Crystal & System & Method & Remark & X-ray absorption cross section at the single peak of the oxygen K edge [Mb] \\
\hline
low-density non-crystalline InGaZnO4 (mass density 5.53 g/cm³) & O atom (neighbours Ga at 1.83 Å (which has 4 O), Ga at 1.87 Å (3 O), Zn at 1.90 Å (4 O); 3.48 Å from the defect) at an O vacancy (charge 0; the missing O was bonded to 3 In and 1 Ga; nearest metals In at 1.5 Å, Ga at 1.8 Å, In at 2.6 Å, In at 2.7 Å and Ga at 3.2 Å), 1 eV broadening, energy scale calibrated to ZnO's measured peak & r2SCAN with half a core hole & not checked against measurements; a learned potential made the glass; includes a lasting rearrangement of the glass & 1.22 \\